According to r²SCAN, Zr6Ru6OsAl in R-3 has an average vacancy-set energy of 2.53 eV.

At the r²SCAN level, Al4Si in I4/m shows an average vacancy-set energy of 0.52 eV.

At the r²SCAN level, Y5ZrAl3Si6 in Imm2 shows an average vacancy-set energy of 2.15 eV.

According to r²SCAN, ThTcCoSi2 in I-4m2 has an average vacancy-set energy of 2.32 eV.

At the r²SCAN+rVV10 level, SrTh2SiBiSb in P3m1 shows an average vacancy-set energy of 2.84 eV.

According to r²SCAN, Hf2MnAl3 in R-3m has an average vacancy-set energy of 2.22 eV.

At the r²SCAN level, CoPd2 in Immm shows an average vacancy-set energy of 1.31 eV.

At the r²SCAN level, alpha-ThSi2-type CaSi2 shows an average vacancy-set energy of 0.86 eV.

At the GGA-PBEsol level, Hf3Ge in I-4 shows an average vacancy-set energy of 2.72 eV.

At the r²SCAN level, TiNb3Co4Ge4 in P-43m shows an average vacancy-set energy of 2.29 eV.

According to r²SCAN, Nb10NiSi5 in I422 has an average vacancy-set energy of 2.80 eV.

According to r²SCAN, Zr2NbGe2 in Immm has an average vacancy-set energy of 2.10 eV.

At the r²SCAN level, ScMoGe in I4/mmm shows an average vacancy-set energy of 2.15 eV.

At the r²SCAN level, TiNbFe2CoSi in Cmc21 shows an average vacancy-set energy of 2.39 eV.

At the r²SCAN level, Nb8Co7Ge8 in F-43m shows an average vacancy-set energy of 1.82 eV.

According to r²SCAN+rVV10, TiNiAl2 in P4/mmm has an average vacancy-set energy of 1.37 eV.

At the r²SCAN level, CaFeCoSi2 in I-4m2 shows an average vacancy-set energy of 1.95 eV.

At the r²SCAN level, HfAl in P4/mmm shows an average vacancy-set energy of 1.89 eV.

At the r²SCAN level, TaMnAl in Cmcm shows an average vacancy-set energy of 2.58 eV.

At the r²SCAN level, BaLaNd3Au4 in Pmmn shows an average vacancy-set energy of 1.37 eV.

At the r²SCAN level, LiRhZn2 in Fm-3m shows an average vacancy-set energy of 1.16 eV.

At the r²SCAN level, ScNb2Al3 in Cmmm shows an average vacancy-set energy of 1.72 eV.